* amorphous InGaZnO4 with a low mass density of 4.75 g cm⁻³, O atom (bonded to 2 In and 1 Zn; 3.01 Å from the defect) at an O vacancy (charge +2; the missing O was bonded to 1 In and 2 Zn; nearest metals In at 2.3 Å, Zn at 2.5 Å, Zn at 2.8 Å, Ga at 3.2 Å and Ga at 3.4 Å): LAK on r2SCAN geometries (remark: such values missed their lab check; a learned potential made the glass) quadrupole coupling C_Q of ¹⁷O -4.26 MHz